Calculated properties

r²SCAN run on Rb4Sr4BiV3O16 (P1, no. 1) finished: volume = 16.6 Å³ per atom